Zn5TeS2Se2 (space group P1) by HSE06 (remark: doubtful: it includes the strain energy of another functional's geometry) => formation energy referenced to the C2 phases of Zn₅S₃Se₂ and Zn₅Te₃Se₂ 14.95 meV per atom